(10-10)-oriented hexagonal TiNb2C surface (space group P6_3/mmc), 13.3 Å thick film
functional: vdW-DF
remark: doubtful: it includes the strain energy of another functional's geometry
surface energy: 2.45 J/m²

K2PuCl6 (space group C2/m), (110) surface, 17.6 Å film
functional: DFT (r2SCAN)
remark: doubtful: it includes the strain energy of another functional's geometry
surface energy: 0.05 J/m²

In3GaAl2N6 (space group C2), (100) surface, 14.9 Å film
functional: MS0
remark: doubtful: it includes the strain energy of another functional's geometry
surface energy: 1.82 J/m²

(100)-oriented tetragonal Cd2SnGeAs4 surface (space group I-42m), 11.8 Å thick film
functional: DFT (PBEsol)
surface energy: 0.64 J/m²

(111)-oriented cubic CaTl3 surface (space group Pm-3m), 5.5 Å thick film
functional: DFT-LDA
remark: doubtful: it includes the strain energy of another functional's geometry
surface energy: 0.54 J/m²

(110)-oriented tetragonal BeZnS2 surface (space group I-42d), 3.6 Å thick film
functional: MS0
remark: doubtful: it includes the strain energy of another functional's geometry
surface energy: 0.42 J/m²

(110)-oriented β-cristobalite-type GeO2 surface (space group I-42d), 5.4 Å thick film
functional: SCAN
remark: doubtful: it includes the strain energy of another functional's geometry
surface energy: 1.63 J/m²

(11-20)-oriented rhombohedral InGaNAs surface (space group R3m), 7.4 Å thick film
functional: DFT (PBEsol)
surface energy: 0.30 J/m²